Simulation summary

| compound | symmetry | case | functional | remark | result |
|---|---|---|---|---|---|
| monoclinic HfO₂ | - | vacancy-Sr pair (V_{O}–Sr_{Hf}), charge +1, spin 1/2, on the O site with 3 Hf at a mean 2.08 Å, about C1 symmetry, nucleus: O with 3 Hf at 2.04 to 2.20 Å, 2.97 Å from the atom with the most spin | HSE06 hybrid DFT | this charge is never the stable one | isotropic part of the ¹⁷O hyperfine tensor -2.89 MHz; A_dip(¹⁷O) (A∥ = A_iso + 2A_dip) -3.34 MHz; ¹⁷O NQCC 1.34 MHz; electric field gradient asymmetry parameter 0.89; Voronoi spin population of the atom 0.018 electrons; atomic s spin population ρ_s (PAW sphere) 0.001 electrons |
| alpha-Al2O3 | R-3c | Mg on Al's site next to Mg on Al's site, charge -1, spin 1/2, about C1 symmetry, nucleus: O with 2 Al at 1.83 to 1.95 Å and 2 Mg at 2.02 to 2.29 Å, with the most spin | DD-PBE0 on HSE06 geometries | - | isotropic part of the ¹⁷O hyperfine tensor -49.5 MHz; A_dip(¹⁷O) (A∥ = A_iso + 2A_dip) -122 MHz; ¹⁷O NQCC -14.4 MHz; Voronoi spin population of the atom 0.795 electrons |
| β-Ga₂O₃ | - | vacancy-Ca pair (V_{Ga}–Ca_{Ga}), charge -1, spin 1/2, on the Ga site with 4 O at a mean 1.84 Å and the Ga site with 6 O at a mean 2.00 Å, about C1 symmetry, nucleus: O with 1 O at 1.30 Å and 1 Ga at 1.97 Å, 1.3 Å from the atom with the most spin | DD-PBE0 on HSE06 geometries | - | isotropic part of the ¹⁷O hyperfine tensor -45.7 MHz; A_dip(¹⁷O) (A∥ = A_iso + 2A_dip) -82.8 MHz; ¹⁷O NQCC -13.8 MHz; Voronoi spin population of the atom 0.468 electrons |
| monoclinic ZrO₂ | - | Se-on-O substitution, charge -1, spin 1/2, on the O site with 3 Zr at a mean 2.09 Å, about C1 symmetry, nucleus: O with 4 Zr at 2.14 to 2.22 Å, 2.16 Å from the atom with the most spin | r2SCAN on HSE06 geometries | in a test radical the isotropic part was over 25% off the all-electron value | isotropic part of the ¹⁷O hyperfine tensor -0.62 MHz; A_dip(¹⁷O) (A∥ = A_iso + 2A_dip) -2.54 MHz |